DFT results

Formula & System & Functional & Remark & d$_{min}$(Si_ads-Ti_surf) [Å] & Shortest bond length between adsorbate Si and surface Si [Å] & d$_{min}$(H_ads-Ti_surf) [Å] & Largest change in Si-H bond length on adsorption [Å] \\
\hline
SiH2 adsorbed on bare C54-TiSi2(001) & coverage 0.64 per nm², intact & r²SCAN+rVV10 & the thin slab distorts; the surface is metastable, as it has a lower form & 2.65 & 2.28 & 1.93 & 0.123 \\